## bismuth oxide Bi₂O₃ (R3̄c)
SevenNet-0 (machine-learned potential) results
softest optical mode frequency at q = 0 (negative if unstable): 68.80 cm^-1

## CuZn intermetallic (Pm3̄m), in the unit cell of AuZn
r2SCAN results
remark: without LO-TO splitting
top zone-centre optical mode: 108 cm^-1

## WMoS3Se (Cm), +3% biaxial strain in the (100) plane
LDA results
remark: doubtful: the gap is so narrow that the bands may be inverted
hole effective mass (harmonic mean over directions): 0.614 m_0

## gallium aluminum nitride Ga₅AlN₆ (Cm), +3% equibiaxial strain in (100)
PBE results
unit-cell parameter a: 16.37 Å
b lattice parameter: 3.299 Å
unit-cell edge length c: 5.367 Å
density: 5.268 g/cm³
mean distance to the closest neighbouring atom: 1.962 Å
shortest Al–neighbor distance in the first coordination shell: 1.912 Å

## Sr3ZrMn2O9 (P63/mmc)
PBE+U results
magnetic moment: 0.00 Bohr magnetons per atom

## tantalum vanadium oxide Ta₃VO₁₀ (Amm2), +1.6% equibiaxial strain in (001), other strain components zero
PBEsol results
strain energy per atom: 5.097 meV atom⁻¹
average in-plane normal stress (+ tensile, − compressive): 3.055 GPa

## W₂Mo₂S₇Se (Cm)
MACE-MPA-0+D3(BJ) (machine-learned potential) results
E_f: -0.93 eV/atom

## chromium niobium nitride CrNbN₂ (R3̄m)
PET-OMat-S (machine-learned potential) results
relative energy E_rel (reference: P4/mmm ordering): -33.51 meV atom⁻¹